Simulation summary

[PBEsol] CrVZrN3 (P3m1), +1.5% (0001) biaxial strain: magnetic moment = 0.38 μB per atom